Calculated properties

the reaction NH* + O* → OH* + N* on Si-terminated CoSi2(111) precovered with 16.1 Si per nm² (surface cell area 1.12 nm²) was studied in r2SCAN+rVV10//rev-vdW-DF2 (remark: the same calculation in rev-vdW-DF2 missed its lab check on clean surfaces' barriers), where its reaction barrier referenced to the separately adsorbed reactants equals 0.57 eV and its ΔΔE_TS (covered − clean, each vs. gas phase) equals -0.25 eV. Within PBE0-D3(BJ)/SMD//B3LYP-D4, the aqueous oxidation of the Si-Si bond of SiH2(OH)-Si(GeH3)3 (a cluster model of SiGe) by peracetic acid (extra explicit H2O: 3, etchant: 1 mol/L, reaction type: multistep oxidation) (remark: this method missed its lab check) is found to have a relative Gibbs energy of the pre-reactive complex (25 °C, separated reactants as zero) of 18.2 kJ mol⁻¹, a ΔG of the adduct intermediate with respect to the separate reactants at 25 °C of 66.9 kJ mol⁻¹, a ΔG‡ of TS2 measured from the separated reactants at 25 °C (Si–O formation with Si–Si and O–O scission) of 71.0 kJ mol⁻¹ and a product-complex free energy at 25 °C, referenced to the free reactants of -468.3 kJ mol⁻¹. Within HSE06, polar orthorhombic (Pca21) HfO2 with Sc on 3.12% of the cation sites and F on 1.56% of the anion sites (stress-free, one quasi-random Hf31ScO63F cell) (remark: not checked against measurements) is found to have a unit-cell dimension a of 5.244 Å, a b-axis length of 5.034 Å and a lattice parameter c of 5.064 Å. gaseous RhI4⁻ (singlet, anion of: rhodium tetraiodide) was studied in B2GP-PLYP-D3(BJ)//ωB97X-D3(BJ) (remark: a ground state's spin is unsure), where its ΔE_elec(triplet − singlet) equals 0.33 eV. Within RPBE, an fcc Cu bicrystal with substitutional Pb at its Σ5 (210)[001] symmetric tilt boundary (one Pb atom per 0.14 nm² of GB area, tension normal to the GB at 0 K, lateral lattice parameters fixed, 30-site bicrystal, minimum width 3.6 Å, GB spacing 12 Å) (remark: not checked against measurements; usually a few % past an instability) is found to have an ideal tensile strength (ITS, max. normal stress) of 6.8 GPa. the reaction SiH3CH3* → SiH2CH3* + H* on Si-terminated tetragonal MoSi2(112) was studied in RPBE//rev-vdW-DF2 (remark: not checked against measurements), where its ΔE of reaction with adsorbates at infinite separation equals -1.10 eV. Within PBE0-D3(BJ), the gas-phase reaction Se(OMe)2 + NH3 → Se(NH2)(OMe) + MeOH is found to have an imaginary frequency of the transition state (absolute value) of 234 cm^-1, a d(N-H) of the breaking bond in the transition state of 1.514 Å, a d(Se-O) of the breaking bond in the transition state of 2.154 Å, a RTS(O-H) for bond formation of 1.038 Å and a RTS(Se-N) for bond formation of 2.053 Å. the isolated neutral I–Pt diatomic system (energies in the center-of-mass system, collision at zero impact parameter, lowest state found) was studied in scalar-relativistic MP2 (remark: not checked against measurements), where its apsis of the collision at 300 eV equals 1.027 Å and its apsis of the collision at 1000 eV equals 0.770 Å. Within rev-vdW-DF2, Me3SiNMe2/Al(111) (clean surface) (0.91 intact molecules per nm²) is found to have a shortest N_ads–Al_surf bond distance of 2.25 Å. Within ωB97M-V//PBE0-D3(BJ), the gas-phase reaction BiH2(NHtBu) → BiH2(NH2) + Me2C=CH2 (remark: not checked against measurements) is found to have a ΔrH(298 K) of 63.5 kJ mol⁻¹, a free energy change ΔG for the reaction at 298 K, 1 bar of 9 kJ mol⁻¹, a free energy change ΔG for the reaction at 500 K, 1 bar of -29 kJ mol⁻¹ and a free energy change ΔG for the reaction at 700 K, 1 bar of -66 kJ mol⁻¹. gaseous Si(allyl)Cl3⁺ (doublet, cation of: (allyl)trichlorosilane) was studied in ωB97X-D3(BJ), where its shortest center-to-ligand Si-C distance equals 2.000 Å, its longest Si(center)–C(ligand) distance equals 3.548 Å, its shortest center-to-ligand Si-Cl distance equals 1.991 Å, its longest Si(center)–Cl(ligand) distance equals 2.003 Å, its Cl-Si-Cl bond angle equals 113 degrees and its smallest Cl-Si-allyl angle equals 87 degrees. Within r2SCAN on PBEsol geometries, a random distribution of Al on the Mo sublattice of dimolybdenum nitride (Mo2N) (No. 141) (18% of Mo sites, equivalent to 12.0 per 100 total lattice sites) (remark: the perfect host distorts too; even the perfect host changes shape in PBEsol, so it may not keep this structure) is found to have a g(EF), electronic density of states per atom at the Fermi level of 0.45 states/(eV atom). Within B2GP-PLYP-D3(BJ)//ωB97X-D3(BJ), gaseous AlMe2(acac) (name: (acetylacetonato)dimethylaluminium) (remark: not checked against measurements) is found to have a vertical ionization potential of 8.56 eV, an adiabatic ionization energy of 7.98 eV, a VEA of 0.19 eV, an adiabatic electron affinity of 0.61 eV and a vertical electron detachment energy of the anion of 0.89 eV. the (012) twin boundary in m-HfO2 was studied in HSE06 (remark: from thin grains and few k-points, so it can be tenths of an eV off; a lower structure may exist; may depend on the cell's size; the boundary is a wide layer), where its calculated energy gap equals 5.75 eV, its highest occupied level relative to the bulk valence band maximum equals -0.15 eV and its lowest unoccupied level relative to the bulk conduction band minimum equals -0.12 eV. An O atom (bonded to 1 In and 2 Ga at 1.80 to 2.09 Å) in In-Ga-Zn oxide (amorphous, 1:1:2 metal atomic ratio) (quenched sample no. 2, free of defects) was studied in HSE06 on r2SCAN geometries (remark: such values missed their lab check; a learned potential made the glass), where its C_Q (e²qQ/h) of ¹⁷O equals 4.07 MHz. An O atom (bonded to 1 In and 2 Ga; 2.85 Å from the defect) at an O vacancy holding two H (charge 0; as two H on metals; the missing O was bonded to 2 In and 1 Ga; nearest metals In at 1.8 Å, Ga at 1.8 Å, In at 2.3 Å, Ga at 3.1 Å and Ga at 3.2 Å) in In-Ga-Zn oxide (amorphous, 1:3:2 metal atomic ratio) was studied in LAK on r2SCAN geometries (remark: such values missed their lab check; a learned potential made the glass), where its C_Q (e²qQ/h) of ¹⁷O equals 4.52 MHz.